Simulation summary

Task: estimate the r2SCAN+rVV10 and r2SCAN result for elpasolite Cs₂AgInCl₆.
Answer: mean polar LO phonon energy 21 meV